According to DFT (PBEsol), tetragonal Pt2Cu3Al5 in P4/mmm (remark: doubtful: the k-mesh, or the interpolation on it, may be too coarse) has an electronic density of states near the Fermi level (within about 0.2 eV) of 0.295 states/eV per atom.